Simulation summary

* the aqueous cleavage of the Si-N bond of Si(SiH3)(NH2)2-NHSiH3 (a cluster model of silicon-rich nitride) by OH⁻, 3 further explicit waters, etchant at 1 mol/L, associative path: ωB97M-V/SMD//B3LYP-D4 (remark: this method missed its lab check; ωB97M-V's Si-N barriers are far below those from measured etch rates) activation free energy at 25 °C (largest rise from the reactants or any earlier minimum) 50.5 kJ/mol, log10 of the pseudo-first-order Eyring rate constant per bond in s⁻¹ at 25 °C and 1 mol/L etchant 3.9, dilute-limit log k at 25 °C (k = second-order Eyring rate constant per bond in M⁻¹ s⁻¹) 3.9
* V_O complex with 2 N replacing 2 neighboring O, near the a-Al2O3/a-InGaZnO4 interface, 0.2 Å into the a-InGaZnO4 from interface 1: HSE06 (remark: one site in one model; a metastable level; this method missed its lab check) (+1/0) charge transition level above the a-InGaZnO4 VBM 1.83 eV
* anatase TiO2 (101) (bulk I41/amd, free-standing slab, 4 cation layers), clean film held at +2% biaxial lattice strain: LDA on r2SCAN+rVV10 geometries (remark: not checked against measurements) E_surf (mean of both faces, relative to the equally strained crystal) 0.8 J/m², absolute difference in E_vac between the top and bottom surfaces 0.00 eV
* gaseous Mo(C4H6)(CO)4, name: (butadiene)tetracarbonylmolybdenum: binary-encounter-Bethe (BEB) theory on Hartree-Fock orbitals with an ωB97M-V threshold (remark: not checked against measurements; Hartree-Fock's electronic state may differ from DFT's) Maxwellian electron-impact ionization rate coefficient at Te = 2 eV 1.1e-15 m³/s, Maxwellian electron-impact ionization rate coefficient at Te = 3 eV 6.5e-15 m³/s, Maxwellian electron-impact ionization rate coefficient at Te = 5 eV 3.4e-14 m³/s, Maxwellian electron-impact ionization rate coefficient at Te = 10 eV 1.6e-13 m³/s
* Ir-doped W(110) (one substitutional Ir in the topmost layer): RPBE on rescaled rev-vdW-DF2 geometries (remark: the same calculation in rev-vdW-DF2 missed its lab check on pure metals) energy to replace one tungsten atom with iridium using the elemental solids as reservoirs -0.62 eV, ΔE_seg (this site minus the equivalent site at 4.4 Å depth) -1.31 eV
* hydrogen interstitial (H_i) in amorphous In-Zn oxide with In:Zn = 5:1, 174-atom supercell, sample 1, EF at the CBM, referenced to ½H2: r2SCAN (remark: a learned potential made the glass; the activation energy is too high, to judge by measurements) formation energy of the most stable site plus percolation barrier for migration, charge +1 -0.52 eV
* bare Si(100)-p(2×2) buckled-dimer surface, etch step CF4(g) → CF3 (on 1 Si) + F (on 1 Si) (CF4 breaking its C-F bond), periodic surface cell, 1.18 nm² in area: RPBE//r2SCAN+rVV10 (remark: not checked against measurements; a lower path may exist) barrier height measured from the adsorbed state 1.21 eV, TS energy relative to separated reactants 1.36 eV, reverse reaction barrier 3.60 eV, effective activation energy Ea,eff (largest uphill climb from any state to a later one) 1.36 eV
* the aqueous cleavage of the Si-Si bond of Si(OH)F2-SiH3 (a cluster model of silicon) by water, 3 further explicit waters, in pure water, associative path: DLPNO-CCSD(T)/CBS//B3LYP-D4 plus ωB97M-V/SMD solvation (remark: this method missed its lab check; the change with temperature is unreliable) log10 of the reaction rate per bond in 1/s from the Eyring equation for pure water at 80 °C -4.4, log10 of the reaction rate per bond in 1/s from the Eyring equation for pure water at 160 °C -2.8